Sc2Ru3In in Cmmm, neutral In-on-Sc antisite, 24-atom cell by r2SCAN+D3(BJ)+SOC => density of states within about 0.4 eV of the Fermi level 0.918 states/eV per atom
CuO2 in R-3m, sheet, 4 layers by r2SCAN+D3(BJ) => density of states within about 0.2 eV of the Fermi level 1.044 states/eV per atom
CoPt2 in I4/mmm, tetragonal, (1 1 0)-oriented surface, slab thickness = 7.6 Å by DFT-r2SCAN => mean distance to the nearest neighbour 2.591 Å, distance between the film's outermost nuclei 5.698 Å, shortest distance between two atoms 2.572 Å
La2ScAlO6 in P21/c, monoclinic, point defect Lu(Sc), site fraction 1/4 by PET-OMat-S (machine-learned potential) => substitution energy 0.09 eV
Ca3Mg2In3 in Immm, orthorhombic, (0 1 0)-oriented surface, slab thickness = 12.3 Å by PET-OMat-S (machine-learned potential) => surface energy 0.57 J/m²
MAX-phase Ti2GaN, point defect Nb(Ga), site fraction 1/8 by DFT-r2SCAN => lattice constant a 2.989 Å, lattice constant c 13.45 Å, mean distance from the doped site to its 12 nearest neighbours 2.907 Å, change in volume per atom 0.526 %
Zr2Ti2CrN5 in I4mm by PET-OMat-S (machine-learned potential) (remark: not the ground state; without LO-TO splitting) => highest zone-center phonon 599 cm⁻¹
Cs3KNa2P3H3 in R3, rhombohedral by DFT-PBEsol => electron effective mass 0.31 electron masses
Zr2Pd2InSb in I-42d, tetragonal by DFT-PBEsol => volume 20.9 Å³ per atom
Sc2IrNi3 in R-3m, rhombohedral by DFT (LDA) => volume 13.5 Å³ per atom
Ti2ZnAl3, (100) surface slab, approximately 8 Å thick, indexed in the ordered unit cell, with Sn on the outermost Al sites by TM => density of states within about 0.2 eV of the Fermi level 0.588 states/eV per atom
Sn2ZrF8 in C2/m by r2SCAN+rVV10 => hole mass (harmonic mean over directions) 1.180 m_e